Task: estimate the DFT (PBEsol) result for a (100)-cut slab of PtPdZn4 (about 8 Å thick (on the ordered crystal's own axes), with Ag for the outermost Zn).
Answer: work function Φ 4.41 eV

Q: What does HSE06 hybrid DFT give for the (0001) surface plane of Fe4Co3 (R-3m, #166) (17.0 Å film)?
A: The work function Φ is 3.96 eV.

Q: What does HSE06 hybrid DFT give for a two-dimensional structure of CrMnSe4 (P2/m, #10) (2 layers)?
A: The work function Φ is 6.04 eV.

Q: What does DFT (PBEsol) give for the (11-20) surface plane of Hf4C2AsTe (P-6m2, #187) (8.6 Å film)?
A: The work function Φ is 3.99 eV.

Q: What does r2SCAN meta-GGA give for a (11-20) film of BaAgSi (about 11 Å thick (on the ordered crystal's own axes), with Au for the outermost Ag)?
A: The work function Φ is 3.20 eV.

Q: What does r2SCAN meta-GGA give for the (1 1 0) surface plane of CuInSn (F-43m, #216) (4.5 Å film) (remark: doubtful)?
A: The work function Φ is 4.29 eV.

Q: What does r2SCAN meta-GGA give for the (10-11) surface plane of Ta4Mo (R-3m, #166) (11.5 Å film)?
A: The work function Φ is 3.65 eV.

Task: estimate the HSE06 hybrid DFT result for the (1 1 0) surface plane of MgScZr2 (P4mm, #99) (8.9 Å film).
Answer: work function Φ 3.50 eV

Q: What does HSE03 give for the (010) surface of LuWO4 (P2/c) (16.4 Å film)?
A: The work function Φ is 3.52 eV.

Task: estimate the DFT (PBEsol) result for a (001)-cut slab of YRuSn2 (about 11 Å thick (on the ordered crystal's own axes), with Ga for the outermost Sn).
Answer: work function Φ 4.28 eV

Q: What does WC give for the (11-20) surface plane of Pb2CGe (R3m, #160) (6.1 Å film)?
A: The work function Φ is 3.20 eV.

Q: What does HSE06 hybrid DFT give for the (11-20) surface plane of PtNi3Al6 (P3m1, #156) (8.1 Å film)?
A: The work function Φ is 4.75 eV.

Q: What does HSE06 hybrid DFT give for the (1 0 0) surface plane of TaWN (P4/nmm, #129) (7.7 Å film)?
A: The work function Φ is 3.91 eV.

Task: estimate the HSE06+D3(BJ) result for a two-dimensional structure of HfZrNbS6 (P312, #149) (2 layers).
Answer: work function Φ 5.41 eV

Q: What does r2SCAN meta-GGA give for the (100) surface of WCoPt2 (I4/mmm) (7.5 Å film)?
A: The work function Φ is 5.14 eV.

Task: estimate the r2SCAN+rVV10 result for the (0 1 0) surface plane of HfPtSi2 (Pmn21, #31) (5.7 Å film) (remark: doubtful).
Answer: work function Φ 4.66 eV